## carbon diselenide (CSe2) [R-3c, #167], at p = 1 GPa
rVV10 results
cell volume per atom: 26 Å³/atom

## YbRbSe2 [R-3m, #166], +0.5% biaxial strain parallel to (0001)
HSE results
remark: doubtful: two programs disagree under PBEsol; 4f levels left out
calculated E_g: 2.9 eV

## BAl5N5Sb [P3m1, #156]
mBEEF results
density of electronic states g(E) within roughly 0.4 eV on either side of the Fermi level: 0.109 states/eV per atom

## Zn2Mg4Ba3Sb6 [P31m, #157], under uniaxial strain of -0.8% in the [11-20] direction
HSE results
cell volume per atom: 31 Å³/atom